Calculated properties

At the DFT (r2SCAN) level, a (001)-oriented CeTeCl surface (P4/nmm, No. 129) (8.1-Å-thick slab) shows a DOS within ~0.2 eV of EF of 1.800 states/eV per atom, a spin polarization near EF of 100 % and a maximum local spin moment of 1.036 μB.

According to hybrid DFT (HSE06), a (010)-oriented NiNbZrP surface (P2₁/m, No. 11) (7.1-Å-thick slab) has a DOS within ~0.2 eV of EF of 0.658 states/eV per atom.

According to hybrid DFT (HSE06), a (110)-oriented Zn₂Pt₃ surface (P4/mmm, No. 123) (4.0-Å-thick slab) has a DOS within ~0.2 eV of EF of 0.357 states/eV per atom.

According to mBEEF, a (112̄0)-oriented TiHfN₂ surface (P6₃/mmc, No. 194) (6.1-Å-thick slab) has a DOS within ~0.2 eV of EF of 0.308 states/eV per atom.

At the DFT (r2SCAN) level, a (112̄0)-oriented Al₄RhIr₂Ti surface (R3̄m, No. 166) (10.7-Å-thick slab) (remark: not the ground state) shows a DOS within ~0.2 eV of EF of 0.423 states/eV per atom, a spin polarization near EF of 10.14 % and a maximum local spin moment of 1.087 μB.

At the MS0 level, a (001) film of NiAu (about 14 Å thick, with Cu for the outermost Au) shows a DOS within ~0.2 eV of EF of 0.575 states/eV per atom, a spin polarization near EF of -43.82 % and a maximum local spin moment of 0.801 μB.

According to WC, a (010)-oriented monoclinic Bi₂Rh surface (10.2-Å-thick slab) has a DOS within ~0.2 eV of EF of 0.504 states/eV per atom.

At the DFT-PBEsol level, ZrHfN₂ (P6₃/mmc, No. 194) shows a DOS within ~0.2 eV of EF of 0.103 states/eV per atom, a G_VRH of 188.4 GPa, an isotropic Young's modulus in the Voigt–Reuss–Hill (VRH) scheme of 458.8 GPa, a C11 of 523.2 GPa, a C12 of 135.2 GPa and a C13 of 153.6 GPa.

At the PBEsol+SOC level, a (110) film of CrIr4 (about 8 Å thick ({210} on the underlying cubic axes), with Co for the outermost Ir) shows a DOS within ~0.2 eV of EF of 1.392 states/eV per atom, a maximum local spin moment of 1.568 μB and a magnitude of the largest atomic orbital magnetic moment of 0.112 μB.

According to hybrid DFT (HSE06), a (010)-oriented Ga₆Ag₅Mg surface (C2/m, No. 12) (4.4-Å-thick slab) (remark: doubtful) has a DOS within ~0.2 eV of EF of 0.442 states/eV per atom.

At the hybrid DFT (HSE06) level, NiZrSi (P6₃mc, No. 186) shows a DOS within ~0.2 eV of EF of 0.197 states/eV per atom.

At the DFT-PBEsol level, a (110)-oriented ScCaSe₂ surface (P4/mmm, No. 123) (14.0-Å-thick slab) shows a DOS within ~0.2 eV of EF of 0.459 states/eV per atom.

According to DFT (r2SCAN), a (110)-oriented Ag₄Zr surface (I4/m, No. 87) (4.6-Å-thick slab) has a DOS within ~0.2 eV of EF of 0.641 states/eV per atom.

At the DFT (LDA) level, WV₂ (P3̄m1, No. 164) shows a DOS within ~0.2 eV of EF of 1.230 states/eV per atom and an avg. Fermi velocity vF of 3.413 10⁵ m/s.

At the r2SCAN+SOC level, a (101)-oriented GaAuZr₄ surface (P4/mcc, No. 124) (4.2-Å-thick slab) shows a DOS within ~0.2 eV of EF of 1.194 states/eV per atom.

According to optB88-vdW, the (010) surface of RhCu5Al6 (Cmmm) (6.3 Å film) (remark: doubtful) has a DOS within ~0.2 eV of EF of 0.289 states/eV per atom.

At the DFT (r2SCAN) level, a (100)-oriented Cu₂NiSi surface (I4̄m2, No. 119) (5.4-Å-thick slab) (remark: doubtful) shows a DOS within ~0.2 eV of EF of 0.501 states/eV per atom.

According to r2SCAN+D3(BJ), a (111)-oriented Rh₃V surface (Pm3̄m, No. 221) (8.7-Å-thick slab) has a DOS within ~0.2 eV of EF of 1.035 states/eV per atom.

At the r2SCAN-L level, Rh₃TiZr₂ (Immm, No. 71) shows a DOS within ~0.2 eV of EF of 0.476 states/eV per atom.

At the r2SCAN+SOC level, Ag₂Pt₇ (P3̄1m, No. 162) shows a DOS within ~0.2 eV of EF of 1.027 states/eV per atom.

According to DFT (LDA), the (10-11) surface of Ag4Cu (R-3m) (9.8 Å film) has a DOS within ~0.2 eV of EF of 0.261 states/eV per atom.

At the mTASK level, a (001)-oriented AlFeGe surface (P4/nmm, No. 129) (21.9-Å-thick slab) shows a DOS within ~0.2 eV of EF of 0.475 states/eV per atom.

At the hybrid DFT (HSE06) level, a (112̄0)-oriented Ta₂Hf₂CN₃ surface (P3̄m1, No. 164) (4.6-Å-thick slab) shows a DOS within ~0.2 eV of EF of 0.519 states/eV per atom.

According to r2SCAN-L, a (101)-oriented Ir₅CrV₄ surface (P4/mmm, No. 123) (10.7-Å-thick slab) has a DOS within ~0.2 eV of EF of 0.981 states/eV per atom.

At the HSEsol+SOC level, a (100)-oriented AuRh₂La₂ surface (P4/mbm, No. 127) (3.7-Å-thick slab) shows a DOS within ~0.2 eV of EF of 0.539 states/eV per atom.

According to DFT (r2SCAN), the (0001) surface of RhZn2Ga (P63/mmc) (4.0 Å film) (remark: doubtful) has a DOS within ~0.2 eV of EF of 0.527 states/eV per atom.

According to r2SCAN+D3(BJ), a (100)-oriented AlNaSi surface (P4/nmm, No. 129) (6.2-Å-thick slab) has a DOS within ~0.2 eV of EF of 0.293 states/eV per atom.

According to r2SCAN+D3(BJ), the (001) surface of SrIrSi (P213) (6.4 Å film) has a DOS within ~0.2 eV of EF of 0.407 states/eV per atom.

At the r2SCAN+SOC level, a (100)-oriented In₃Zr surface (I4/mmm, No. 139) (4.2-Å-thick slab) shows a DOS within ~0.2 eV of EF of 0.779 states/eV per atom.

According to hybrid DFT (HSE06), a (001)-oriented Pd₅S₂ surface (C2/c, No. 15) (13.4-Å-thick slab) has a DOS within ~0.2 eV of EF of 0.302 states/eV per atom.

At the DFT (r2SCAN) level, the (100) surface of SrAuCuSi2 (I-4m2) (8.5 Å film) shows a DOS within ~0.2 eV of EF of 0.354 states/eV per atom.

According to GAM, the (100) surface of NbPt (Pmma) (11.5 Å film) has a DOS within ~0.2 eV of EF of 1.029 states/eV per atom.